When O_i in a-Ga-Zn-O (Ga:Zn = 5:1) (at a site where it rests at charge 0 as a peroxide ion, with O bonded to Ga at 1.87 Å, and O bonded to Ga at 1.87 Å, Ga at 2.11 Å) is calculated with HISS (remark: a learned potential made the glass; not checked against measurements, and a related check on crystals missed; a single hole may be bound too weakly; one site in one model; includes a lasting rearrangement of the glass), the correlation energy U is -1.02 eV.

When a Ga vacancy near the interface of Al2O3 on GaN(0001) (1.6 Å into the GaN from interface 2, the N face, (000-1), of GaN against Al2O3, at a site bonded to 4 N) is calculated with HSE (remark: one site in one model; not converged with the cell's size; this method missed its lab check), the effective electron correlation energy, U_eff, of the defect in charge state -2 is 0.64 eV.

When self-trapped holes (a peroxide at charge +2) in amorphous In-Ga oxide (In:Ga = 3:1) (on atoms within a few Å of an O site at the top of the valence band, originally bonded to In at 2.02 Å, In at 2.05 Å, In at 2.10 Å) is calculated with r²SCAN (remark: a learned potential made the glass; not checked against measurements, and a related check on crystals missed; a single hole may be bound too weakly; one site in one model), the correlation energy U is -0.25 eV.

We ran HISS on a substitutional nitrogen impurity (N_O) in an amorphous oxide of In and Zn in the atomic ratio 5:1 (at an O site originally bonded to In at 2.04 Å, In at 2.07 Å, In at 2.11 Å) (remark: a learned potential made the glass; not checked against measurements, and a related check on crystals missed; a single hole may be bound too weakly; one site in one model) and found that its correlation energy U is 0.42 eV.

When a substitutional nitrogen impurity (N_O) in an amorphous oxide of In and Ga in the atomic ratio 2:1 (at an O site originally bonded to Ga at 1.85 Å, In at 2.07 Å, In at 2.11 Å) is calculated with DD-PBE0 (remark: a learned potential made the glass; not checked against measurements, and a related check on crystals missed; a single hole may be bound too weakly; one site in one model; may include the glass's own relaxation), the correlation energy U is 0.68 eV.

We ran HSE on O₂ as a molecular interstitial in an amorphous InGaZnO₄ matrix (mean over sites beside voids) (remark: a learned potential made the glass; not checked against measurements, and a related check on crystals missed) and found that its correlation energy U is 0.37 eV.

When interstitial hydrogen close to the interface of m-ZrO₂(001) with amorphous SiO₂ (4.7 Å into the monoclinic ZrO2 from interface 1, bonded to 1 O at charge +1, bonded to 3 Zr at charge -1) is calculated with HSE (remark: one site in one model; the H stays a proton, with its electrons on the stack's own atoms; this method missed its lab check), the effective electron correlation energy, U_eff, of the defect in charge state 0 is -1.90 eV.

When O interstitial in amorphous In-Ga-Zn-O (In:Ga:Zn = 1:4:1) (at a site where it rests at charge 0 as a peroxide ion, with O bonded to Ga at 1.92 Å, Ga at 1.95 Å, and O bonded to Zn at 2.07 Å, In at 2.25 Å) is calculated with HSE06 (relaxed in HSE06) (remark: a learned potential made the glass; not checked against measurements, and a related check on crystals missed; one site in one model), the correlation energy U is -0.32 eV.

We ran HSE06 (relaxed in HSE06) on an O₂ molecule at an interstitial site in amorphous InGaZnO with an In:Ga:Zn ratio of 5:1:3 (at a site beside a void where it rests at charge 0 as a triplet O2 molecule, with O bonded to no metal, and O bonded to no metal) (remark: a learned potential made the glass; not checked against measurements, and a related check on crystals missed; one site in one model; includes a lasting rearrangement of the glass) and found that its correlation energy U is 0.51 eV.

We ran HISS on O interstitial in amorphous In-Ga-Zn-O (In:Ga:Zn = 2:1:3) (at a site where it rests at charge 0 as a peroxide ion, with O bonded to Zn at 2.14 Å, In at 2.27 Å, In at 2.34 Å, and O bonded to Zn at 2.06 Å, Zn at 2.07 Å, Ga at 2.23 Å) (remark: a learned potential made the glass; not checked against measurements, and a related check on crystals missed; a single hole may be bound too weakly; one site in one model; includes a lasting rearrangement of the glass) and found that its correlation energy U is -1.29 eV.

We ran HSE on an N vacancy near the interface of SiO2 on GaN(1-100) (3.4 Å into the GaN from interface 2, at a site bonded to 4 Ga) (remark: one site in one model; this method missed its lab check) and found that its effective electron correlation energy, U_eff, of the defect in charge state +2 is -0.13 eV, its effective electron correlation energy, U_eff, of the defect in charge state +1 is 2.45 eV and its effective electron correlation energy, U_eff, of the defect in charge state 0 is 0.13 eV.

We ran DD-PBE0 on an O₂ molecule at an interstitial site in amorphous InGaZnO with an In:Ga:Zn ratio of 10:1:1 (at a site beside a void where it rests at charge 0 as a triplet O2 molecule, with O bonded to In at 2.54 Å, and O bonded to Zn at 2.39 Å) (remark: a learned potential made the glass; not checked against measurements, and a related check on crystals missed; one site in one model) and found that its correlation energy U is 0.59 eV.

When interstitial-type H defect near the boundary of non-crystalline SiO₂ on non-crystalline InGaZnO₄ (1.0 Å into the amorphous InGaZnO4 from interface 1, bonded to 1 O at charge +1, bonded to 2 Ga at charge -1) is calculated with r²SCAN (remark: one site in one model; the same calculation in HSE06 missed its lab check), the effective electron correlation energy, U_eff, of the defect in charge state 0 is -3.80 eV.

We ran r²SCAN on interstitial O in amorphous In-Ga-Zn oxide (In:Ga:Zn = 1:3:6) (at a site where it rests at charge 0 as a peroxide ion, with O bonded to Zn at 1.92 Å, Zn at 1.95 Å, Zn at 2.24 Å, and O bonded to Zn at 1.98 Å, Zn at 2.10 Å) (remark: a learned potential made the glass; not checked against measurements, and a related check on crystals missed; a single hole may be bound too weakly; one site in one model; includes a lasting rearrangement of the glass) and found that its correlation energy U is -0.32 eV.

When a Si dangling bond (backed by three Si, a model of the Pb1 centre) near the interface of Si(001)/Si₄O₅N₂ interface (1.1 Å into the Si from interface 2) is calculated with HISS (remark: one site in one model; the same calculation in HSE06 failed its lab check), the effective electron correlation energy, U_eff, of the defect in charge state 0 is 1.25 eV.

When a substitutional nitrogen impurity (N_O) in an amorphous oxide of Ga and Zn in the atomic ratio 1:5 (at an O site originally bonded to Zn at 1.90 Å, Zn at 1.95 Å, Zn at 1.99 Å, Zn at 2.06 Å) is calculated with DD-PBE0 (remark: a learned potential made the glass; not checked against measurements, and a related check on crystals missed; a single hole may be bound too weakly; one site in one model), the correlation energy U is 0.44 eV.

We ran r²SCAN on interstitial H near the interface of SiO2 on Si0.75Ge0.25(001) strained to Si (5.6 Å into the amorphous SiO2 from interface 1, bonded to 1 O at charge +1, bonded to 1 Si at charge -1) (remark: one site in one model; its depth differs with its charge; the same calculation in HSE06 missed its lab check) and found that its effective electron correlation energy, U_eff, of the defect in charge state 0 is -1.17 eV.

When an O vacancy near the interface of amorphous SiO₂ on monolayer MoS₂ (1.8 Å into the amorphous SiO2 from interface 1, at a site bonded to 2 Si) is calculated with HSE06+D3(BJ) (remark: one site in one model; includes a wider rearrangement of the stack; not converged with the cell's size; this method missed its lab check), the effective electron correlation energy, U_eff, of the defect in charge state +1 is -1.81 eV.

We ran DD-PBE0 on a substitutional nitrogen impurity (N_O) in an amorphous oxide of Ga and Zn in the atomic ratio 1:1 (at an O site originally bonded to Ga at 1.91 Å, Zn at 1.98 Å, Zn at 2.00 Å, Zn at 2.02 Å) (remark: a learned potential made the glass; not checked against measurements, and a related check on crystals missed; a single hole may be bound too weakly; one site in one model) and found that its correlation energy U is -0.33 eV.

When an O vacancy near the interface of SiO2 on Si(001) under 1.5% biaxial tension (2.7 Å into the amorphous SiO2 from interface 1, at a site bonded to 2 Si) is calculated with TASK (remark: one site in one model; not converged with the cell's size; the same calculation in HSE06 missed its lab check), the effective electron correlation energy, U_eff, of the defect in charge state +1 is -3.32 eV.

When an O₂ molecule at an interstitial site in amorphous InGaZnO with an In:Ga:Zn ratio of 2:1:1 (at a site beside a void where it rests at charge 0 as a triplet O2 molecule, with O bonded to In at 2.54 Å, In at 2.57 Å, and O bonded to no metal) is calculated with r²SCAN (remark: a learned potential made the glass; not checked against measurements, and a related check on crystals missed; one site in one model; includes a lasting rearrangement of the glass), the correlation energy U is 0.27 eV.

When interstitial O in non-crystalline In₂O₃ (mean over sites) is calculated with HSE06 (relaxed in HSE06) (remark: a learned potential made the glass; not checked against measurements, and a related check on crystals missed), the correlation energy U is -0.73 eV.

We ran r²SCAN on interstitial-type O defect near the boundary of non-crystalline Al₂O₃ on non-crystalline InGaZnO₄ (5.3 Å into the amorphous InGaZnO4 from interface 2, bonded to 1 Ga + 1 O + 1 Zn at charge +2, bonded to 1 Ga + 2 In at charge -2) (remark: one site in one model; the defect moves or rebonds away from this site; its depth differs with its charge; the same calculation in HSE06 missed its lab check) and found that its effective electron correlation energy, U_eff, of the defect in charge state +1 is 0.69 eV.

We ran r²SCAN on substitutional N at the O site in a-InGaZnO with In:Ga:Zn = 1:1:4 (at an O site originally bonded to Ga at 1.84 Å, Ga at 1.88 Å, Zn at 2.02 Å, Zn at 2.25 Å) (remark: a learned potential made the glass; not checked against measurements, and a related check on crystals missed; a single hole may be bound too weakly; one site in one model; includes a lasting rearrangement of the glass) and found that its correlation energy U is -0.20 eV.